[r2SCAN with HSE06 band edges] PtF₄ (Fdd2), F self-interstitial (Fᵢ): (+/0) charge transition level above the VBM = 0.65 eV, donor ionization energy (+/0) = 2.78 eV, acceptor ionization energy (0/-) = 2.02 eV, (0/-) charge transition level below the CBM = 1.41 eV
[r2SCAN with HSE06 band edges] α-FeP₄, O incorporated on the P sublattice (OP), lattice site 4e (0.35, 0.11, 0.15), growth environment where the defect forms most readily: defect formation energy of the +1 charge state for EF at the valence band edge = 1.16 eV, defect formation energy of the 0 charge state for EF at the valence band edge = 2.26 eV, defect formation energy of the -1 charge state for EF at the valence band edge = 3.91 eV
[HSE06] TaLiO₂ (P6₃/mmc), (101̄2) facet, outermost layer O, subsurface Ta, from the bulk band edges: electron affinity (EA) = 1.95 eV
[r2SCAN with HSE06 band edges] CdMgO₂ (Cm), H in an interstitial position (Hᵢ), optimal growth conditions for forming the defect: defect formation energy of the +1 charge state for EF at the valence band edge = -1.41 eV, defect formation energy of the 0 charge state for EF at the valence band edge = 0.95 eV
[r2SCAN+rVV10] ErPm₂Tl₃Te₆ (C2/m): nearest-neighbour bond length d(Er–Te) = 3.07 Å, nearest-neighbour bond length d(Pm–Te) = 3.15 Å, nearest-neighbour bond length d(Tl–Te) = 3.42 Å
[r2SCAN with HSE06 band edges] Bi2PdZrO6 (C2), Mn on Zr's site (remark: further charges may be stable; Its formation energy is below zero at every Fermi level, so either the crystal takes up this defect in bulk, or a competing phase that would limit it isn't listed): (3+/0) charge transition level above the VBM = 0.01 eV, (3+/0) charge transition level below the CBM = 2.61 eV
[r2SCAN] SrMg11Ag (C2/m), (010) surface, ending in half a plane of Mg over SrMgAg: work function Φ = 3.35 eV
[HSE06] 4H-Ge, (101̄0) facet, outermost layer Ge, subsurface 2 Ge, from the bulk band edges: electron affinity (EA) = 4.13 eV [observed: Ge (diamond, Fd-3m): electron affinity 4.13 eV (298 K)]
[r2SCAN] PdUSb (P6₃/mmc), (101̄2) facet, outermost layer PdSb, subsurface 2 U: work function Φ = 3.60 eV
[r2SCAN] BaSi4O9 (P321), neutral Si vacancy, site 6g at 0.15 0.66 0.41, Si-rich: energy of formation = 12.02 eV
[r2SCAN+rVV10] orthorhombic SiAs₂ (Pbam), self-trapped hole (remark: no self-trapped carrier was found): EST = 0.00 eV
[r2SCAN] Mo₃KCsO₁₀ (P1̄), (010) facet, outermost layer K, subsurface O: surface energy per unit area = 0.26 J/m²
[HSE06] wurtzite AlN, complex of Ga incorporated on the Al sublattice and Hf incorporated on the Al sublattice (GaAl–HfAl): binding energy of the complex (energy released on pairing) for EF at the VBM = 0.02 eV, binding energy of the complex (energy released on pairing) for EF at midgap = 0.02 eV, binding energy of the complex (energy released on pairing) for EF at the CBM = 0.42 eV, binding energy of the complex (energy released on pairing) for neutral defects = 0.01 eV
[r2SCAN+rVV10] As₂Te₁.₈₈₉Se₁.₁₁₁ (C2/m), random alloy: E_form = -0.04 eV/atom
[r2SCAN+rVV10] 2H-NbSe₂ (P6₃/mmc), dilute Al solute (remark: it replaces Nb; with a chemical potential of -2.67 eV for the replaced atom): solution energy referenced to the solute's elemental chemical potential = -0.44 eV
[HSE06] Zn₃CdSe₄ (P4̄m2), Se self-interstitial (Seᵢ): (+/0) charge transition level above the VBM = 0.23 eV, donor ionization energy (+/0) = 1.87 eV